Crystal; Case; Theory; Remark; Core-level O 1s binding energy (from the vacuum level of the adsorbate-free surface, calibrated to one measured line) [eV]; Core-level O 1s binding-energy shift (relative to the substrate's own line) [eV]; Initial-state part of the O 1s shift (relative to the substrate's own line) [eV]; Final-state (screening) part of the O 1s shift (relative to the substrate's own line) [eV]
hydroxylated (001) surface of monoclinic HfO2 with 7.6 bridging OH groups per nm²; "O atom (in C5HF6O2; bonded to C; accepting 2 H bonds from O) of reacted hexafluoroacetylacetone (enol) (split into C5HF6O2 (on Hf) and H (on O)), surface coverage 0.95 nm⁻²"; r²SCAN ΔSCF on r²SCAN+rVV10 geometries; "its lab check passed, but had no case like this; other products may be lower"; 536.91; 1.61; 0.82; 0.79